Task: estimate the r²SCAN result for the (110) surface plane of niobium boride (Nb₃B₄) (No. 71).
Answer: E_surf 2.9 J m-2